{"formula": "aminated monoclinic HfO2(001), with 3.8 bridging NH2 and 3.8 bridging OH per nm²", "case": "Cl atom (bonded to Cl, and to N and Hf of the surface) of intact adsorbed Cl2, coverage 0.95 per nm²", "xc": "HSE06 ΔSCF on r2SCAN+rVV10 geometries", "remark": "its lab check passed, but had no case like this; the surface is metastable, as it has a lower form; at best metastable, as a reacted form is lower; a bond of the surface opens; less sure, as electrons probably drifted into a level that the hole pulls down", "Cl 2p3/2 BE (vs. E_vac of the adsorbate-free surface, one-point calibration to experiment) [eV]": 204.51}